LAK on r2SCAN geometries gives an O atom (bonded to 1 In, 1 Ga and 1 Zn; 3.55 Å from the defect) at interstitial H (charge -1; as a hydroxyl; nearest metals Ga at 2.4 Å, Ga at 2.4 Å, Zn at 2.6 Å, Zn at 3.1 Å and Zn at 3.1 Å) in amorphous InGaZnO₄ (remark: such values missed their lab check; a learned potential made the glass; metals trap two of the electrons, and in HSE06 such forms are almost never as stable as charge +1; includes a lasting rearrangement of the glass; the sign means little, as η is near 1) a quadrupole coupling C_Q of ¹⁷O of -2.72 MHz.